With r2SCAN+rVV10, we obtain for La2Sc2CBi2 (I4/mmm) a lightness in the CIE L*a*b* color space of 67, a CIELAB a* of -2, a b* (CIELAB color) of -3 and a CIE 1976 a,b chroma of 4.

With r2SCAN+rVV10, we obtain for IrOCl3 (P42/mnm) an iridium 5d density of states at the Fermi energy per eV per iridium atom of 0.84, an oxygen 2p density of states at the Fermi energy per eV per oxygen atom of 0.38 and a chlorine 3p density of states at the Fermi energy per eV per chlorine atom of 0.41.

With r2SCAN+rVV10, we obtain for Rb2Au2NpTe4 (C2/m) a centre of gravity of the occupied Np 5f states with respect to the Fermi energy of -1.13 eV, a tellurium 5s occupation number per atom of 1.8, a centre of gravity of the occupied Te 5s states with respect to the Fermi energy of -10.92 eV, a tellurium 5p occupation number per atom of 4.6 and a centre of gravity of the occupied Te 5p states with respect to the Fermi energy of -2.23 eV.

With DFT-r2SCAN, we obtain for Sr2MgPt (Cmcm) a platinum 5d occupation number per atom of 9.6 and a centre of gravity of the occupied Pt 5d states with respect to the Fermi energy of -3.04 eV.